Simulation summary

DFT-LDA run on CdScAsSe (R3m) finished: lowest Γ-point phonon frequency excluding acoustic modes (imaginary reported as negative) = 31.22 cm^-1